DFT results

Q: What does HISS give for the C interstitial near the SiO$_{2}$/4H-SiC(11-20) interface (0.7 Å into the amorphous SiO2 from interface 2, bonded to 1 C + 1 O at charge +2, bonded to 1 C + 1 O + 1 Si at charge -2) (remark: one site in one model; shallow levels aren't counted)?
A: The stable charge state q at E$_{F}$ = E$_{V}$ (4H-SiC) is 2 e and the defect charge state with the Fermi level at the conduction band edge of 4H-SiC is -1 e.